Compound	Symmetry	System	Functional	Remark	Result
OSG (SiCOH) with a Si-CH2-Si to Si-O-Si ratio of 1:3 (Si32C16O48H32 cell)	-	reaction Si-O + CH3OH → Si-OCH3 + H-O of one molecule with one Si-O bond, attack on Si bonded to 4 O, cleaving one typical 1.62 Å bond to O that bridges 2 Si at 128°	rev-vdW-DF2 on r2SCAN+rVV10 geometries	the same calculation in r2SCAN+rVV10 missed its lab check on reaction energies; the glass is a bond-switching model	ΔE_rxn (vs. free molecule + empty glass, negative = favourable) 0.99 eV
gaseous Ta(NtBu)(NEt2)	-	name: (tert-butylimido)(diethylamido)tantalum	binary-encounter-Bethe (BEB) theory on G0W0 levels//ωB97X-D3(BJ)	not checked against measurements	8 eV total electron ionisation (EI) cross-section 1.11 Å²; 10 eV total electron ionisation (EI) cross-section 2.51 Å²; 12 eV total electron ionisation (EI) cross-section 4.19 Å²; 15 eV total electron ionisation (EI) cross-section 7.97 Å²; 20 eV total electron ionisation (EI) cross-section 15.7 Å²; 30 eV total electron ionisation (EI) cross-section 26.1 Å²
CH2C(CH2)NCHC on Si-terminated NiSi2(111) with 15.6 preadsorbed Si atoms per nm²	-	A = 1.15 nm²	rev-vdW-DF2	the surface itself rearranges	d(C_ads–Si_surf), shortest 1.84 Å; r_max(C–C), adsorbate-internal bonds 1.49 Å; longest C-N bond length in the adsorbate 1.39 Å
Si(111)-H (one H per top Si atom) with F substituted for H at 5.2 nm⁻²	-	one impact of a neutral 25 eV Ar atom, vertical incidence, aimed 0.1 Å from the highest Si, line passing 0.10 Å from an H at z = +1.5 Å and 0.10 Å from an Si at z = 0 (z up from the top), slab 0 K, depth below the host's top atom, negative above	r2SCAN molecular dynamics	one trajectory, not a mean	ΔE_pot at 332.2 fs 11.07 eV
perovskite SrZrO3 with 2 K on the Sr site and 1 O vacancy in 8 formula units	-	configuration: lowest-energy found, stress: none, space group: Pm	r2SCAN+rVV10	not checked against measurements	effective coordination number (ECoN) of K 10.6; largest K displacement magnitude u_max from ideal positions 0.11 Å; mean Zr–X distance (X = bonded atom) 2.080 Å; length of the shortest bond to any zirconium atom 1.975 Å; effective coordination number (ECoN) of Zr 5.7; largest Zr displacement magnitude u_max from ideal positions 0.12 Å
near-interface H interstitial in Si2N2O/Si(001)	-	0.5 Å on the Si side of interface 1, coordinated by 1 Si at charge +1 and by 1 Si at charge -1	HSE	one site in one model	net spin magnetic moment in charge state 0 1 μB; distance from the H atom to its nearest bonded neighbor, Si, in the 0 charge state 1.518 Å; intrinsic atomic orbital charge, H atom, q = 0 -0.12 e; max. Hirshfeld spin per atom (Si, q = 0) 0.38 μB
amorphous 4:1:1 indium-gallium-zinc oxide	-	O atom (bonded to 1 In, 2 Ga and 1 Zn at 1.89 to 2.44 Å), pristine, quenched model 6	LAK on r2SCAN geometries	such values missed their lab check; a learned potential made the glass	¹⁷O quadrupolar coupling constant C_Q 1.67 MHz
4H-SiC	-	vacancy–F complex (v_{C}–F_{C}), C_k–C_k site pair, M(q = +1) = 0 μ_B, M(q = 0) = 1 μ_B, with the q = +1 state metastable	HISS	such values missed their lab check	photon energy of vertical emission on electron capture at charge +1, if radiative 0.64 eV; vertical absorption energy for exciting an electron from the defect at charge 0 to the conduction band 2.08 eV; vertical photoluminescence energy for hole capture at charge 0 1.60 eV; vertical hole photoionization energy of the defect in charge state +1 3.05 eV
N diffusion along the Σ17 (530)[001] symmetric tilt grain boundary in bcc Mo	-	-	r²SCAN	this method missed its lab check	E_seg relative to the most stable bulk Mo site (negative = bound) -1.95 eV
h-BN	-	Be–B complex (Be_{B}–B_{N}), at the measured lattice, charge 0, spin 1/2, about Cs symmetry, nucleus: N with 3 B at 1.49 Å and 1 Be at 1.92 Å, 3.6 Å from the atom with the most spin	HSE	-	principal component of A(¹⁴N) with the smallest absolute value 1.80 MHz; principal component of A(¹⁴N) with the second-largest magnitude 1.82 MHz; largest-magnitude principal component of the nitrogen-14 hyperfine interaction 3.46 MHz; core spin-polarisation contribution to the ¹⁴N Fermi contact term -0.39 MHz
complexation reaction [Sc(H2O)7]³⁺ + C6H4O2²⁻ = [Sc(C6H4O2)(H2O)4]⁺ + 3 H2O in water	-	ligand, in any protonation state: catecholate	ωB97M-V/SMD//B3LYP-D4 with no outer waters	this method missed its lab check; the method's mean absolute error on like measurements is 9.3 log units	binding constant expressed as log10 K at 25 °C 38.7; standard reaction Gibbs energy at 25 °C -221.1 kJ mol⁻¹
NbBr5 adsorbed on Si-terminated NbSi2(10-12) precovered with 6.5 CH3 per nm²	-	1.53 nm² cell	optB88-vdW//rev-vdW-DF2	the same calculation in rev-vdW-DF2 missed its lab check on clean surfaces; the surface itself rearranges; includes a transfer of charge that depends on the cell, and is probably overstated; it may split as it lands; may include a further rebuilding of the surface	adsorption energy E_ads (negative = bound) -1.26 eV
Ir	Fm-3m, cubic	Cl-O pair (Cl off-centre on a vacant Ir site and O off-centre on a vacant Ir site), 108-atom supercell, d(Cl–O) = 2.48 Å, site separation 2.72 Å, no common host neighbours, Cl coordinated by 3 Ir, O by 3 Ir	r²SCAN	-	closest O-Ir contact 1.96 Å; off-center displacement of O 1.28 Å
initially bare Ru(0001), then modified (added O: 11.9 per nm²)	-	recoil ejection of O from the surface, kick along the outward normal to the O atom, which has 3 O-Ru bonds to the surface and is outermost, 0.76 nm² cell at 0 K, one trajectory after a recoil of 5.392 eV	r2SCAN molecular dynamics	-	ΔE_pot at 7.06 fs 1.73 eV; ΔE_pot at 16.97 fs 3.86 eV; ΔE_pot at 32.61 fs 4.52 eV; ΔE_pot at 53.61 fs 4.88 eV
amorphous indium zinc oxide (2:1 In:Zn) with one O replaced by F	-	mean of the values at the individual sites	r²SCAN	a learned potential made the glass; not checked against measurements; the sites that gave a value needn't be typical; some of the neutral vacancies are shallow in r2SCAN, and may ionise in a larger cell	Fermi level, counted upwards from the conduction band minimum, at which the ion takes two electrons and parts into a neutral O vacancy and a distant ion (charge +1) 1.04 eV
amorphous 1:1:2 indium-gallium-zinc oxide	-	O atom (bonded to 1 In, 1 Ga and 1 Zn; 2.83 Å from the defect) at interstitial H (charge -1; as a hydroxyl; nearest metals Ga at 2.3 Å, Zn at 2.4 Å, In at 3.0 Å, Ga at 3.1 Å and In at 3.1 Å)	LAK on r2SCAN geometries	such values missed their lab check; a learned potential made the glass; it may ionize in a larger cell; metals trap two of the electrons, and in HSE06 such forms are almost never as stable as charge +1	¹⁷O quadrupolar coupling constant C_Q 4.96 MHz